YbPt(CO3)2 [P-1, triclinic]
functional: DFT-r2SCAN
average Bader volume of Yb: 14.1 Å³
average Bader volume of Pt: 23.1 Å³
average Bader volume of C: 3.1 Å³
average Bader volume of O: 13.4 Å³

RbGa3Br8 [C2/m, monoclinic]
functional: r2SCAN+rVV10
average Bader volume of Rb: 30.0 Å³
average Bader volume of Ga: 17.1 Å³
average Bader volume of Br: 39.5 Å³

CrB-type ZrPt
functional: DFT-r2SCAN
average Bader volume of Zr: 13.4 Å³
average Bader volume of Pt: 24.9 Å³

LaSn4 [Imma]
functional: DFT-r2SCAN
average Bader volume of La: 23.9 Å³
average Bader volume of Sn: 29.1 Å³

Ba9As4S15 [R3m, rhombohedral]
functional: r2SCAN+rVV10
average Bader volume of Ba: 27.2 Å³
average Bader volume of As: 22.9 Å³
average Bader volume of S: 32.7 Å³

BaPb4Zr2Ti3O15 [Pm, monoclinic]
functional: DFT-r2SCAN
average Bader volume of Ba: 21.5 Å³
average Bader volume of Pb: 20.4 Å³
average Bader volume of Zr: 10.0 Å³
average Bader volume of Ti: 7.3 Å³
average Bader volume of O: 13.2 Å³

Ag2InBi2 [P2_1/m, monoclinic]
functional: r2SCAN+rVV10
average Bader volume of Ag: 20.5 Å³
average Bader volume of In: 22.6 Å³
average Bader volume of Bi: 30.5 Å³

ordered BaFe2As0.5P1.5 [Amm2, orthorhombic]
functional: DFT-r2SCAN
average Bader volume of Ba: 25.8 Å³
average Bader volume of Fe: 12.5 Å³
average Bader volume of As: 25.6 Å³
average Bader volume of P: 23.9 Å³